Computed values

RPBE gives a neutral Mn vacancy in a sheet of H2MnO2 (35-atom cell, from the pure elements) (remark: not the ground state) a formation enthalpy of 0.94 eV.
PBEsol gives ZnSiPAs(11-20) [R3m] (5.8 Å film) an electron affinity (EA) of 4.94 eV.
PBE+D3(BJ) predicts that a sheet of NaBiAsBr [R3m] (1 layer) (remark: doubtful) has an electron affinity (EA) of 3.71 eV.
MACE-MPA-0 (machine-learned potential) gives the Mn_{Al} defect in Ga3AlN4 [Pm] (1 in 4) an energy of substitution of 3.28 eV.